formula  case  method  remark  result
fluorinated monoclinic HfO2(-111) with 18.3 × 10¹⁴ F atoms/cm²  one impact of a neutral 35 eV Ar atom, incidence: normal, impact parameters: 1.14 Å (F, 1.0 Å above origin) and 1.30 Å (Hf, 0.5 Å below origin), slab temperature: 0 K, depth origin: topmost host atom, positive downward  r²SCAN molecular dynamics  one trajectory, not a mean  projectile–nearest-atom separation at 1 fs 3.25 Å; projectile–nearest-atom separation at 6 fs 2.65 Å; projectile–nearest-atom separation at 11 fs 2.10 Å; projectile–nearest-atom separation at 16.3 fs 1.70 Å; projectile–nearest-atom separation at 18.5 fs 1.66 Å; projectile–nearest-atom separation at 22.2 fs 1.80 Å
fluorine-terminated silicon (100) in the 2×1 reconstruction (one F at each end of every dimer)  one impact of a neutral 15 eV Ar atom, incident along the normal, aimed at a point 0.1 Å from the highest Si atom, on a line that passes 0.59 Å from F 1.5 Å above the top and 0.10 Å from Si at the top, slab at 0 K, depths below the host's highest atom, negative above it  r²SCAN molecular dynamics  one trajectory, not a mean  projectile–nearest-atom separation at 1.3 fs 3.25 Å; projectile–nearest-atom separation at 8.9 fs 2.61 Å; projectile–nearest-atom separation at 16.7 fs 2.02 Å; projectile–nearest-atom separation at 23.7 fs 1.72 Å; projectile–nearest-atom separation at 25.8 fs 1.73 Å; projectile–nearest-atom separation at 40.1 fs 2.66 Å